| compound | space group | system | functional | remark | result | observed |
|---|---|---|---|---|---|---|
| altaite (PbTe) | - | (110) surface plane, 13.7 Å slab | GGA-PBE | - | ionization potential 4.50 eV | PbTe (Fm-3m): ionisation energy 4.9 eV (photoemission threshold) |
| KMgP | Cmme | H(i)⁰ defect, 24-atom supercell, -4.5% in-plane biaxial strain, (110)-oriented in the ordered crystal's frame | AM05 | doubtful | theoretical widest gap near the Fermi level 0.971 eV | - |
| ScAl2N3 | P-3m1 | C(N) defect (next to 1 Al and 4 Sc), substituted fraction x = 1/18 | PW91 | - | largest spin moment on one atom 0.222 μB | - |
| In2Ga2S2TeSe | P31m | neutral S-on-In antisite (next to 1 In, 1 Se and 2 Te), 24-atom cell, from the pure elements | PBE+D3(BJ) | - | formation energy 1.10 eV | - |
| SnO | Pmn21 | nanosheet, number of layers: 3 | HSE06@PBE | - | theoretical smallest direct gap 2.856 eV | bulk SnO (P4/nmm): smallest direct gap 2.5 eV |
| orthorhombic BaF2 (010) | Pnma | 8.2 Å slab | GGA-PBE | - | mean distance to the nearest neighbour 2.585 Å; distance between the film's outermost nuclei 6.758 Å; shortest distance between two atoms 2.552 Å | - |
| NiPb3P4 | I-42m | (100) surface, 14.8 Å film | r²SCAN | - | work function 4.32 eV | - |
| InAlN2 | P3m1 | neutral N interstitial, 36-atom cell, from the pure elements | GGA-PBEsol | - | formation energy 2.86 eV | - |
| ordered CdS0.6Te0.4 (100) | I-4m2 | 8.8 Å slab | PBE+D4 | doubtful: it includes the strain energy of another functional's geometry | surface energy 0.42 J/m2 | - |
| HfSSe | P2/m | Nb(Hf) defect (next to 4 S and 2 Se), -3% biaxial strain in the (100) plane ({0001} of the parent hexagonal lattice), 1 in 8 substituted | PBE+D3(BJ) | - | substitution energy 1.90 eV | - |
| Si3N4 | - | (0001)-oriented slab, thickness ~7 Å, As replacing the outermost N atoms | GGA-PBEsol | - | electron affinity 4.19 eV | - |
| ordered Hf0.5Ti0.5Si2 | C2/m | - | r²SCAN | - | density of states within about 0.4 eV of the Fermi level 0.253 states/eV per atom | - |
| In2Al8P5SbAs4 | Cm | - | GGA-PBE | - | formation energy -0.43 eV/atom | - |
| WMoB4 | R3m | - | revPBE | - | density of states within about 0.4 eV of the Fermi level 0.281 states/eV per atom | - |
| ordered ZnS0.2Se0.8 | R3m | - | GGA-PBE | - | volume 22.9 Å³/atom | - |
| HgZnSeTe (11-20) | P3m1 | 4.3 Å slab | r²SCAN | - | mean distance to the nearest neighbour 2.494 Å; distance between the film's outermost nuclei 3.076 Å; shortest distance between two atoms 2.377 Å | - |